First-principles data

DFT (PBEsol) predicts that tin incorporated on the thallium sublattice in trigonal Pd1 Tl1 Y1 (P31m) (1 in every 9 substituted) has a ΔE_sub of -0.95 eV.
DFT (PBEsol) gives lead incorporated on the magnesium sublattice (site 1 of 2) in hexagonal Ca1 La1 Mg6 (P-6m2) (1 in every 36 substituted) a ΔE_sub of -0.90 eV.
SevenNet-0 (machine-learned potential) predicts that chlorine incorporated on the oxygen sublattice (5-fold site) in monoclinic Ba2 O6 Y1 Zr1 (C2/m) (1 in every 18 substituted) has a ΔE_sub of -0.31 eV.
DFT (PBEsol) predicts that zinc incorporated on the palladium sublattice (next to 2 Mg, 4 Mn and 6 Pd) in monoclinic Mg1 Mn2 Pd5 (C2/m) (1 in every 20 substituted) (remark: doubtful: it relaxed to a cell whose proportions differ from the given one's by over 8%) has a ΔE_sub of 0.08 eV.